Task: estimate the r²SCAN result for Ge segregated at the Σ3 (111)[1-10] symmetric tilt grain boundary in fcc Rh (Γ = 1/0.75 atoms/nm²) (remark: this method missed its lab check).
Answer: segregation energy from a substitutional site in bulk Rh (negative if bound) (most stable site) -0.06 eV